First-principles data

revPBE+D3(BJ) gives neutral Al on the Ga site in ordered Ga0.5Al0.5P (space group P-4m2) (relative to the pure elements, supercell of 32 atoms) (remark: doubtful: it includes the strain energy of another functional's geometry) a defect formation enthalpy ΔHf of -0.29 eV.

PBE gives the neutral Sb vacancy in B2AsSb (space group P-4m2) (relative to the pure elements, supercell of 32 atoms) a defect formation enthalpy ΔHf of 4.75 eV.